Computed values

Cs<sub>3</sub>Bi<sub>2</sub>Cl<sub>9</sub> (cesium nonachlorodibismuthate) (P321), Pb<sub>Bi</sub> center, 1 of 4 replaced by DFT-r2SCAN => substitution energy 0.81 eV
InGa5Sb6 (P2), P substituting for Sb (next to 3 Ga and 1 In), 1 in 12 by DFT-PBEsol => substitution energy -0.20 eV
intermetallic Sc<sub>4</sub>PtNi<sub>3</sub> (R-3m) by r²SCAN+rVV10 (remark: doubtful: it includes the strain energy of another functional's geometry) => formation energy -0.70 eV per atom
Sr<sub>3</sub>IrO<sub>6</sub> (strontium iridium oxide) (P2<sub>1</sub>/c), V<sub>O</sub><sup>×</sup> center (site 3 of 3), 40 atoms per supercell by HSE12 (remark: not the ground state; doubtful) => calculated width of the largest electronic gap close to E<sub>F</sub> 0.780 eV
AgInSn3 (C2/m) by DFT-PBEsol (remark: without LO-TO splitting) => highest-frequency Γ mode without LO–TO splitting 138 cm-1
Ca<sub>2</sub>AgZn<sub>2</sub>P<sub>3</sub> (calcium silver zinc phosphide) (P6<sub>3</sub>/mmc) by DFT-r2SCAN => lattice constant a 4.162 Å, lattice constant c 21.27 Å
ScCuSe<sub>2</sub> (scandium copper selenide), (110)-oriented film, ≈11-Å-thick layer with the outermost Se substituted by S, indices in the ordered crystal's lattice basis by DFT-r2SCAN => calculated minimum direct band gap 1.468 eV
CaTiO3 (R-3), (10-11) surface, 8.7 Å film by rigid-ion Morse (force field) => surface energy 1.40 J/m^2
NbCoGe (niobium cobalt germanide) (P6<sub>3</sub>mc), (11-20) facet, 4.0 Å thick film by DFT-r2SCAN => N(E) within ~0.2 eV of E<sub>F</sub> 0.621 states/eV per atom
Sc<sub>2</sub>BiSbTe<sub>6</sub> (Pm), atomically thin sheet, 2-layer-thick film by DFT-HSE06 => calculated bandgap energy 0.35 eV
NaAgGaBO<sub>4</sub> (I-4) by DFT-r2SCAN => formation energy -1.87 eV per atom
InTe (indium(II) telluride) (Fm-3m) by MGGAC => N(E) within ~0.4 eV of E<sub>F</sub> 0.427 states/eV per atom